Computed values

Compound; Case; Theory; Remark; out-of-plane differential permittivity averaged over fields from −1 to +1 MV/cm; Induced OOP polarization at a bias field of 1 MV/cm [μC cm⁻²]; Energy density ∫E dP on charging to 1 MV/cm along the surface normal [J/cm³]
perovskite-phase PbTiO₃; (001) film at 0% biaxial strain, space group Amm2, pseudocubic axes a ≤ b, single domain at 0 K and fixed strain; DFT (LDA); "the same calculation in r2SCAN+rVV10 missed its lab check; the cell is polar, so this may be a frozen ferroelectric's response"; 429; 37.90; 13.00